First-principles data

hexagonal GaPdSr in P-6m2 by DFT-r2SCAN -> partial DOS of Sr 4d states at E_F per eV and Sr atom 0.49, partial DOS of Pd 4d states at E_F per eV and Pd atom 0.28, partial DOS of Ga 4s states at E_F per eV and Ga atom 0.062, partial DOS of Ga 4p states at E_F per eV and Ga atom 1.09
RuAgSn4 in I4/mcm, 99Ru Mössbauer spectrum by DFT-r2SCAN -> isomer shift (IS) at the Ru site relative to Ru metal -0.68 mm/s, Ru quadrupole interaction eQV_zz 0.11 mm/s, electric field gradient V_zz at Ru 1.38 ×10²¹ V/m², η_Q(Ru) 0.00
monoclinic C10H8Dy2N4O14S in C2/c by r²SCAN+rVV10 shifted to the HSE06 gap -> long-wavelength refractive index 1.72, optical dielectric constant 2.96, real part of the complex refractive index at 589 nm 1.75, optical birefringence (λ → ∞) 0.267, Δn at 589 nm 0.296, Abbe number 29
Y6PaO12 in R-3 by DFT-r2SCAN -> magnetic moment 0.05 Bohr magnetons per atom
melilite-type Eu2MgO7Si2 by DFT-r2SCAN -> ratio of bulk modulus to shear modulus 2.05, longitudinal sound velocity v_L 5.62 km s⁻¹, transverse acoustic velocity 3.05 km s⁻¹, average sound speed v_avg 3.41 km s⁻¹, Debye temp. 424 K, lower limit of lattice thermal conductivity 1.1 W m-1 K-1
monoclinic BeCl4Rb2 in P21/m by r²SCAN+rVV10 -> valence-band separation E_v1 − E_v2 0.02 eV
orthorhombic Ga4IrRuY2 in Amm2 by DFT-r2SCAN -> R(450 nm) 47 %, R(550 nm) 53 %, R(633 nm) 53 %, R(650 nm) 52 %
monoclinic IrLi5O4 in C2/m by DFT-r2SCAN -> E_coh with spin-orbit coupling 4.29 eV per atom
BiMnSn2Se5 in Cmc21 by r²SCAN+rVV10 -> net magnetization 0.20 T, Fermi-level spin polarization 81 %
monoclinic MnS2Te in P2/m by r²SCAN+rVV10 -> heat of formation -0.54 eV per atom
orthorhombic CaH2LaP in Cmcm by DFT-r2SCAN -> energy above the convex hull 55 meV/atom, cohesion energy 3.89 eV per atom, mass per unit volume 3.96 g/cc
orthorhombic As3BaRh5 in Cmcm by DFT-r2SCAN -> ρλ product along the least favorable axis 40.6 ×10⁻¹⁶ Ω m²